Calculated properties

Crystal & Functional & Remark & Result \\
\hline
Gd3Si5 on a Ga2AsP(001) substrate & r2SCAN with HSE06 band edges & this method failed a lab check: a barrier's change between two contacts on one III–V crystal; this method failed a lab check: a barrier's change between two nitrides or other such compounds on Si or Ge; 4f levels left out & Schottky barrier height for electrons 0.54 eV; Schottky barrier height for holes 1.27 eV \\
Pd(001) on Ta2O5(100) & r2SCAN+rVV10 with HSE06 band edges & - & Schottky barrier height for electrons 1.08 eV \\